Within ωB97M-V//ωB97X-D3(BJ), the dissociative attachment of a free electron to TiH$_3$Cl (gas phase, products TiH$_2$Cl⁻ and H) (remark: not checked against measurements) is found to have an E$_{th}$ (thermochemical, 0 K) of 0.60 eV. interstitial H in amorphous In-Ga-Zn oxide (In:Ga:Zn = 1:2:1) (171-atom sample no. 6, Fermi level at the conduction band minimum, against ½H2) was studied in HSE06 (relaxed in HSE06) (remark: a learned potential made the glass; the activation energy is too high, to judge by measurements), where its E$_{form}$,min + E$_{mig}$ (long-range), charge +1 equals 0.54 eV. Within GGA-PBEsol, $\mathrm{Fe_{B}}$ in cubic BN (charge q = 0, 2S = 5) is found to have a diagonal element of the isotropic on-site force-constant matrix of Fe of 33.2 eV/Å². Within ωB97M-V//ωB97X-D3(BJ), the gas-phase dissociation SnMe3(CH2SiMe3)⁺ → SnMe3 + CH2SiMe3⁺ (rearranged) (remark: not checked against measurements) is found to have a dissociation energy (T = 0 K) of 1.11 eV. Within GGA-PBEsol, AuCu3-type In$_3$Sc (geometry optimized at the r²SCAN level) is found to have a v$_F$ (Fermi-surface average) of 8.33 ×10⁵ m/s. Within r²SCAN+rVV10, wurtzite GaN with Y on 8.33% of the cation sites ((0001) film at -1% biaxial strain, one quasi-random Ga44Y4N48 cell) is found to have a mean Bader net atomic charge on gallium of 1.66 e, a mean Bader net atomic charge on yttrium of 1.99 e and a mean Bader net atomic charge on nitrogen of -1.68 e. The initial uptake of MoCl5 after the inhibitor (dimethylamino)trimethylsilane (100 Pa; a layer with a one-molecule gap in each cell wherever it stays) on bare Mo(110) versus amorphous Si3N4 with 4.3 F and 4.3 NH per nm² (p$_{precursor}$ = 10 Pa) was studied in transition-state theory on rev-vdW-DF2//r²SCAN+rVV10 (no better than guessing on published processes) (remark: this method missed its lab check on sticking probabilities; first steps on ideal surfaces, not a film's selectivity; one patch of a glass that a learned potential made; the limits are for a further step that takes 1 s or no time; the slab has a lower form; this approach missed its lab check on selectivity; uptake on Mo(110) may be too high), where its lower limit of log10 of the uptake rate on Mo(110) over that on fluorinated Si3N4 (250 °C) equals 1.5, its lower limit of log10 of the uptake rate on Mo(110) over that on fluorinated Si3N4 (400 °C) equals 2.2, its lower limit of log10 of the uptake rate on Mo(110) over that on fluorinated Si3N4 (550 °C) equals 2.5, its upper limit of log10 of the uptake rate on Mo(110) over that on fluorinated Si3N4 (250 °C) equals 4.8, its upper limit of log10 of the uptake rate on Mo(110) over that on fluorinated Si3N4 (400 °C) equals 4.7 and its upper limit of log10 of the uptake rate on Mo(110) over that on fluorinated Si3N4 (550 °C) equals 4.6. substitutional Cu at a site 3.0 Å below the Mo(100) surface was studied in rev-vdW-DF2 (remark: this method missed its lab check on pure metals), where its energy to replace one molybdenum atom with copper using the elemental solids as reservoirs equals 1.07 eV and its segregation energy E$_{seg}$ with respect to the same type of site at a depth of 4.6 Å (negative if this site is favoured) equals -0.22 eV. Within transition-state theory on r²SCAN+rVV10, the reaction [C5H7O2]* + MoO2Cl2 → Cl* + [C5H7O2]MoO2Cl* at a full inhibitor layer of acetylacetone (enol) (bound by Hacac + OH* → C5H7O2* + H2O; 3.0 per nm²), less one molecule per cell, on hydroxylated monoclinic ZrO2(-111), with 4.5 bridging OH per nm² (1.33 nm² cell, gas at 10 Pa) (remark: not checked against measurements; the product can fall back, so it assumes a further step that takes 1 s; the reference layer relaxed to a lower form; with estimated vibrations) is found to have a log₁₀ of the net reaction rate per surface site (s⁻¹) at 250 °C, side reactions ignored of -8.4, a log₁₀ of the net reaction rate per surface site (s⁻¹) at 400 °C, side reactions ignored of -9.8 and a log₁₀ of the net reaction rate per surface site (s⁻¹) at 550 °C, side reactions ignored of -10.7. the gas-phase EI fragmentation pathway GeOI + e⁻ → GeI + O⁺ + 2e⁻ was studied in ωB97M-V//ωB97X-D3(BJ) (remark: not checked against measurements), where its E$_{th}$ (thermochemical, 0 K) equals 17.84 eV. Within LAK on r²SCAN geometries, an In atom (bonded to 6 O at 2.06 to 2.36 Å) in amorphous In-Zn oxide (In:Zn = 5:1) (defect-free, quenched sample 1) (remark: such values missed their lab check, which had only other elements; a learned potential made the glass) is found to have a ¹¹⁵In nuclear quadrupole coupling constant (C_Q) of -259 MHz. A C atom (bonded to 3 H and Al, and to Ir of the surface) of intact adsorbed AlMe2(OiPr) on bare Ir(111) (coverage 0.98 per nm²) was studied in RPBE ΔSCF on r²SCAN+rVV10 geometries (remark: its lab check passed, but had no case like this; partly dissociated, with a bond stretched by over 18%), where its C 1s core-electron binding energy (CEBE) from E$_F$ on a scale anchored to one measured line equals 283.69 eV. Within HSE06 (partly with r²SCAN force constants) + T-matrix and Boltzmann transport, Hf-site vanadium in baddeleyite-type HfO$_2$ (1×10²⁰ cm⁻³ of defects in the +1 charge state, neglecting phonon-carrier scattering) (remark: the same calculation in r2SCAN missed its lab check on dopants that give free carriers; the host's anharmonic force constants fit less well than usual) is found to have a mean inverse phonon lifetime at 1.5 THz from the defect mass difference alone of 0.52 ns⁻¹, a mean inverse phonon lifetime at 2 THz from the defect mass difference alone of 1.7 ns⁻¹, a mean inverse phonon lifetime at 3 THz from the defect mass difference alone of 10 ns⁻¹, a mean inverse phonon lifetime at 4 THz from the defect mass difference alone of 34 ns⁻¹, a mean inverse phonon lifetime at 6 THz from the defect mass difference alone of 48 ns⁻¹ and a mean inverse phonon lifetime at 8 THz from the defect mass difference alone of 28 ns⁻¹. $\mathrm{Na_{i}}$ in CuAu-ordered AlAs$_2$Ga (ordered alloy) was studied in HSE, where its minimum Na–Ga interatomic distance in charge state +1 equals 2.62 Å. Reacted O3 (split into 3 × O (on Al and Ru)) on clean RuAl(110) surface (surface coverage 1.00 nm⁻²) was studied in r²SCAN on r²SCAN+rVV10 geometries (remark: other products may be lower), where its electron work function (EWF) with adsorbate equals 5.12 eV. the reaction TiBr* + H* → Ti* + HBr* on Si-terminated C54-TiSi2(111) was studied in harmonic transition-state theory on RPBE//rev-vdW-DF2, where its common logarithm of the rate constant of the forward reaction in s⁻¹ per site, at 200 °C and unit coverages equals -8.8, its common logarithm of the rate constant of the forward reaction in s⁻¹ per site, at 300 °C and unit coverages equals -5.0, its common logarithm of the rate constant of the forward reaction in s⁻¹ per site, at 400 °C and unit coverages equals -2.2 and its log10 of the reverse reaction rate per site in s⁻¹ at unit coverages and 300 °C equals 12.6. MoO$_2$Cl$_2$ adsorbed on the bare (111) facet of Pd (adsorbed without dissociation, 0.95/nm²) was studied in vdW-DF2 (remark: the same calculation in r2SCAN+rVV10 missed its lab check; at best metastable, as a reacted form is lower in r2SCAN+rVV10), where its adsorption energy (negative if bound) equals -0.63 eV. A Ga atom (bonded to 4 O; 4.00 Å from the defect) at an O vacancy (charge 0; the missing O was bonded to 2 In and 1 Ga; nearest metals Ga at 1.7 Å, In at 1.9 Å, In at 2.0 Å, Ga at 3.7 Å and In at 3.7 Å) in amorphous indium gallium oxide with an atomic In:Ga ratio of 1:1 was studied in r²SCAN (remark: not checked against measurements; a learned potential made the glass; the structure isn't a minimum in HSE06; with the core hole its sign may differ), where its initial-state ΔBE(Ga 1s) vs. the Ga mean in the defect-free film equals 0.04 eV and its initial-state Ga 1s core-level binding energy shift relative to the same atom in the defect-free structure equals -0.03 eV. Al(CH$_3$)$_3$ on Al/Co-terminated CoAl(110) with 14.3 preadsorbed Al atoms/nm² (cell cross-section 0.91 nm^2) was studied in rev-vdW-DF2 (remark: this method missed its lab check on clean surfaces; an adsorbed state may be short-lived; it may split as it lands), where its adsorption energy E$_{ads}$ (negative = bound) equals -1.31 eV and its adsorption energy penalty vs. the clean surface (positive = weaker binding) equals 0.01 eV. Within r²SCAN, Au on Si's site in ZrSiO4 [I41/amd] (remark: the spin is unsure) is found to have a no. of unpaired e⁻ (charge +1) of 0.0, a no. of unpaired e⁻ (charge 0) of 1, a no. of unpaired e⁻ (charge -1) of 0.0, a no. of unpaired e⁻ (charge -2) of 1, a no. of unpaired e⁻ (charge -3) of 0.0 and an Au local moment for q = 0 (PAW sphere) of 0.27 μB. the aq. reaction producing GeHF(GeH$_3$)$_2$ + SiH$_4$ from HF + GeH(GeH$_3$)$_2$(SiH$_3$) (in pure water, 1 M undissociated molecules, continuum solvation only) was studied in ωB97M-V/SMD//B3LYP-D4 (remark: checked against only a few measurements; the continuum hydrates HF too weakly), where its ΔG$_{rxn}$ at 25 °C equals -32.9 kJ mol⁻¹ and its E$_{el}$(products) − E$_{el}$(reactants) equals -21.4 kJ mol⁻¹. Within PBE0-D3(BJ) on r²SCAN+rVV10 geometries, one Ne atom in non-crystalline TiO$_2$ (remark: not checked against measurements; a learned potential made the glass; in some cells the barrier is only a lower bound for its path, or the top is approximate, as no saddle converged) is found to have a 5-cell median of the bottleneck energy on the easiest permeation path through the glass, relative to the permeant in vacuum of 2.11 eV and a diffusion energy barrier ΔE$_{diff}$ (top of the easiest pathway through the glass, with the lowest-energy site as zero), median value for 5 cells of 1.81 eV. Within GGA-PBEsol, wurtzite AlN with Zn on 6.25% of the cation sites and Mo on 2.08% of the cation sites (stress-free, one quasi-random Al44Zn3MoN48 cell) (remark: the same calculation in r2SCAN+rVV10 missed its lab check) is found to have a kt² of 7.7 %. Within r²SCAN+rVV10, SiH3(NMe2) adsorbed on a free monolayer of WSe2 (coverage 0.66 per nm², intact) (remark: not checked against measurements) is found to have an adsorption energy (negative if bound) of -0.44 eV.